{"compound": "B-Ta2O5", "space_group": "C2/c", "system": "interstitial Ag", "method": "r²SCAN", "remark": "this charge state isn't settled", "minimum Ag–O interatomic distance in charge state +3 [angstrom]": 2.07}
{"compound": "interstitial N at the coincidence interface of Si-terminated NiSi2(111) with Ti-terminated TiN(111)", "system": "one solute atom per 0.88 nm², matched at 7:12 surface cells, rotated by 10.9°, TiN strained by -2.8% and -2.8%", "method": "GGA-PBEsol", "remark": "not checked against measurements; an idealized interface, with no sites tried inside the TiN", "segregation energy for the energetically preferred site, interstitial solute in bulk NiSi₂ as reference (negative = stable segregation) [eV]": -2.21}